When HfSe2BrCl (P1) is calculated with vdW-DF-cx (remark: doubtful: it includes the strain energy of another functional's geometry), the mixing energy relative to HfSe2Cl2 and HfSe2Br2 in the P-1 structure is 4.136 meV/atom.